First-principles data

SiSSe (P21/c, no. 14), under uniaxial strain of -2% in the [001] direction by r²SCAN+D3(BJ) (remark: doubtful) => electron effective mass 0.59 m_e
barium stannate (P4/mmm, no. 123), cell parameters taken from BaTiO3 by GGA-PBEsol => electron effective mass 0.23 m_e [lab value: BaSnO3 (phase not stated): electron mass = 0.19 m_e (film, La-doped, extrapolated to conduction band minimum, IR spectroscopy and ellipsometry)]
Se2S (P1, no. 1), ε_biax = -1.2% in the (001) plane by rev-vdW-DF2 => electron effective mass 0.31 m_e
C2H9N4O4As (Cc), on the lattice of C2H9N4O4P by rVV10 => electron effective mass 1.88 m_e
Ge3TeSeS4, freestanding sheet, cell parameters taken from Sn3TeSeS4 by DFT-LDA (remark: doubtful: the gap is so narrow that the bands may be inverted) => electron effective mass 0.32 m_e
KBa2O6I (R-3, no. 148), under uniaxial strain of +0.8% in the [11-20] direction by GGA-PBEsol => electron effective mass 0.61 m_e
PbSrBiSbO6 (F-43m, no. 216) by vdW-DF-cx => electron effective mass 0.28 m_e
HgGaAlSe3Te (P1) by r²SCAN => electron effective mass 0.17 m_e
B2S2O9 (C2, no. 5), ε_biax = +1% in the (001) plane by HSE06+D3 => electron effective mass 0.60 m_e
ScInTa2O8 (P2) by mBEEF => electron effective mass 1.47 m_e
IrAsTe (Pca21, no. 29), under uniaxial strain of -1.5% in the [010] direction by GGA-PBEsol => electron effective mass 0.64 m_e
ScInB2O6 (R-3) by HSE => electron effective mass 0.66 m_e
ordered Sr2AsCl0.5Br0.5 (P-1, no. 2), at 1.5 GPa by GGA-PBEsol => electron effective mass 0.29 m_e
Rb2TlLuCl6 (P4/mmm, no. 123) by rev-vdW-DF2 (remark: doubtful: the gap is so narrow that the bands may be inverted) => electron effective mass 0.89 m_e
Pb5MgSeTe5 (P3m1, no. 156) by r²SCAN => electron effective mass 0.25 m_e
C8H32N4O16P4 (I-4), at 4 GPa by PBEsol+D3 => electron effective mass 1.21 m_e
C14H14N4O6 (P-1, no. 2), at 3 GPa by TM (remark: doubtful) => electron effective mass 2.94 m_e
ZnGeS3 (R-3, no. 148) by GGA-PBEsol (remark: doubtful: it relaxed to a cell whose proportions differ from the given one's by over 8%) => electron effective mass 0.12 m_e
Sr2TeSeV4O16 (C2/m, no. 12), at 6 GPa by r²SCAN => electron effective mass 1.23 m_e
Al2SiO5 (Cmcm, no. 63), cell parameters taken from Al2TiO5 by SCAN+rVV10 => electron effective mass 0.38 m_e
MgTa2O6 (P42/mnm) by HSE => electron effective mass 1.48 m_e
RbAgSiBr6 (P312) by rMS-RPBEl => electron effective mass 0.97 m_e
RbHg2ScTe4 (I222), +2.25% shear strain between [010] and [100] by sX-LDA => electron effective mass 0.45 m_e
FeSbTe (P21/c, no. 14), under uniaxial strain of +2.25% in the [100] direction by HSE (remark: doubtful) => electron effective mass 0.95 m_e